First-principles data

r2SCAN+rVV10 predicts that non-crystalline La33.6Al6.4O60 (remark: a learned potential made the glass; this method failed its lab check; its conductivities tend to be low) has a Allen-Feldman thermal conductivity (600 K) of 0.776 W/(m K).
r2SCAN+rVV10 gives non-crystalline GaGeSiS (atomic ratio Ga:Ge:Si:S = 20:14:16:50) (remark: a learned potential made the glass; this method failed its lab check; its conductivities tend to be low) a Allen-Feldman thermal conductivity (100 K) of 0.215 W/(m K), a Allen-Feldman thermal conductivity (150 K) of 0.244 W/(m K), a Allen-Feldman thermal conductivity (200 K) of 0.258 W/(m K), a Allen-Feldman thermal conductivity (250 K) of 0.266 W/(m K), a Allen-Feldman thermal conductivity (400 K) of 0.276 W/(m K) and a Allen-Feldman thermal conductivity (500 K) of 0.279 W/(m K).
r2SCAN+rVV10 gives amorphous Al73Nb27 oxide (remark: a learned potential made the glass; this method failed its lab check; its conductivities tend to be low) a Allen-Feldman thermal conductivity (100 K) of 0.465 W/(m K), a Allen-Feldman thermal conductivity (150 K) of 0.710 W/(m K), a Allen-Feldman thermal conductivity (200 K) of 0.898 W/(m K), a Allen-Feldman thermal conductivity (250 K) of 1.04 W/(m K), a Allen-Feldman thermal conductivity (400 K) of 1.27 W/(m K) and a Allen-Feldman thermal conductivity (500 K) of 1.35 W/(m K).
r2SCAN+rVV10 gives amorphous Sb33Ge31S36 (remark: a learned potential made the glass; this method failed its lab check; its conductivities tend to be low) a Allen-Feldman thermal conductivity (100 K) of 0.164 W/(m K), a Allen-Feldman thermal conductivity (150 K) of 0.176 W/(m K), a Allen-Feldman thermal conductivity (200 K) of 0.181 W/(m K), a Allen-Feldman thermal conductivity (250 K) of 0.184 W/(m K), a Allen-Feldman thermal conductivity (400 K) of 0.188 W/(m K) and a Allen-Feldman thermal conductivity (500 K) of 0.188 W/(m K).
r2SCAN+rVV10 gives non-crystalline GeSiTe (atomic ratio Ge:Si:Te = 11:23:66) (remark: a learned potential made the glass; this method failed its lab check; its conductivities tend to be low) a Allen-Feldman thermal conductivity (100 K) of 0.108 W/(m K), a Allen-Feldman thermal conductivity (150 K) of 0.113 W/(m K), a Allen-Feldman thermal conductivity (200 K) of 0.114 W/(m K), a Allen-Feldman thermal conductivity (250 K) of 0.115 W/(m K), a Allen-Feldman thermal conductivity (400 K) of 0.117 W/(m K) and a Allen-Feldman thermal conductivity (500 K) of 0.117 W/(m K).
r2SCAN+rVV10 predicts that amorphous Ge35As28Se37 (remark: a learned potential made the glass; this method failed its lab check; its conductivities tend to be low) has a Allen-Feldman thermal conductivity (600 K) of 0.184 W/(m K).
r2SCAN+rVV10 predicts that amorphous C54Si46 at 2.598 g/cm³ (remark: a learned potential made the glass; the glass is under strong stress; this method failed its lab check; its conductivities tend to be low) has a Allen-Feldman thermal conductivity (600 K) of 1.53 W/(m K).
r2SCAN+rVV10 predicts that non-crystalline La18.7Hf13.4Bi5.2O62.7 (remark: a learned potential made the glass; this method failed its lab check; its conductivities tend to be low) has a Allen-Feldman thermal conductivity (600 K) of 0.773 W/(m K).
r2SCAN+rVV10 gives amorphous Hf71Zr11Lu10Al8 oxide (remark: a learned potential made the glass; this method failed its lab check; its conductivities tend to be low) a Allen-Feldman thermal conductivity (100 K) of 0.400 W/(m K), a Allen-Feldman thermal conductivity (150 K) of 0.552 W/(m K), a Allen-Feldman thermal conductivity (200 K) of 0.669 W/(m K), a Allen-Feldman thermal conductivity (250 K) of 0.754 W/(m K), a Allen-Feldman thermal conductivity (400 K) of 0.894 W/(m K) and a Allen-Feldman thermal conductivity (500 K) of 0.937 W/(m K).
r2SCAN+rVV10 predicts that non-crystalline Hf25.7Ti4.3Si3.3O66.7 (remark: a learned potential made the glass; this method failed its lab check; its conductivities tend to be low) has a Allen-Feldman thermal conductivity (600 K) of 0.942 W/(m K).
r2SCAN+rVV10 predicts that non-crystalline GeTeSe (atomic ratio Ge:Te:Se = 16:34:50) (remark: a learned potential made the glass; this method failed its lab check; its conductivities tend to be low) has a Allen-Feldman thermal conductivity (100 K) of 0.121 W/(m K), a Allen-Feldman thermal conductivity (150 K) of 0.125 W/(m K), a Allen-Feldman thermal conductivity (200 K) of 0.127 W/(m K), a Allen-Feldman thermal conductivity (250 K) of 0.128 W/(m K), a Allen-Feldman thermal conductivity (400 K) of 0.129 W/(m K) and a Allen-Feldman thermal conductivity (500 K) of 0.130 W/(m K).
r2SCAN+rVV10 gives melt-quenched amorphous SiO2–CaO–Y2O3 (76.2 mol% SiO2, 18 mol% CaO, 5.8 mol% Y2O3) (remark: a learned potential made the glass; this method failed its lab check; its conductivities tend to be low) a Allen-Feldman thermal conductivity (600 K) of 0.930 W/(m K).
r2SCAN+rVV10 predicts that amorphous Ge23P7Se39S31 (remark: a learned potential made the glass; this method failed its lab check; its conductivities tend to be low) has a Allen-Feldman thermal conductivity (100 K) of 0.125 W/(m K), a Allen-Feldman thermal conductivity (150 K) of 0.135 W/(m K), a Allen-Feldman thermal conductivity (200 K) of 0.140 W/(m K), a Allen-Feldman thermal conductivity (250 K) of 0.142 W/(m K), a Allen-Feldman thermal conductivity (400 K) of 0.146 W/(m K) and a Allen-Feldman thermal conductivity (500 K) of 0.146 W/(m K).
r2SCAN+rVV10 predicts that non-crystalline InGeSe (atomic ratio In:Ge:Se = 5:8:87) (remark: a learned potential made the glass; this method failed its lab check; its conductivities tend to be low) has a Allen-Feldman thermal conductivity (600 K) of 0.136 W/(m K).
r2SCAN+rVV10 gives non-crystalline Si22.3Al6.2Ti3.8Zr2.1O65.6 (remark: a learned potential made the glass; this method failed its lab check; its conductivities tend to be low) a Allen-Feldman thermal conductivity (600 K) of 1.04 W/(m K).
r2SCAN+rVV10 predicts that non-crystalline GeSbTe (atomic ratio Ge:Sb:Te = 14:5:81) (remark: a learned potential made the glass; this method failed its lab check; its conductivities tend to be low) has a Allen-Feldman thermal conductivity (600 K) of 0.134 W/(m K).